Computed values

- bixbyite indium sesquioxide, nitrogen–fluorine defect pair (N_{O}–F_{i}), charge -1, spin 1/2, about C1 symmetry, nucleus: In with 5 O at 2.11 to 2.24 Å and 1 N at 2.19 Å, 2.19 Å from the atom with the most spin: HSE06 hybrid DFT (remark: a lower, rearranged state exists) e²Qq/h of ¹¹⁵In 208 MHz, EFG asymmetry parameter η 0.21, site spin magnetisation (Voronoi-cell integration) -0.003 electrons, s-projected spin magnetization within the atom's PAW sphere -0.006 electrons, p-projected spin magnetization within the atom's PAW sphere -0.005 electrons, atomic d spin population ρ_d (PAW sphere) 0.002 electrons
- indium gallium zinc oxide (InGaZnO4) [P2/m], magnesium–zinc defect pair (Mg_{Zn}–Zn_{Ga}), Ga and Zn ordered in rows, charge 0, spin 1/2, about C1 symmetry, nucleus: In with 6 O at 2.16 to 2.21 Å, 4.61 Å from the atom with the most spin: r²SCAN on HSE06 geometries e²Qq/h of ¹¹⁵In 138 MHz, site spin magnetisation (Voronoi-cell integration) 0.000 electrons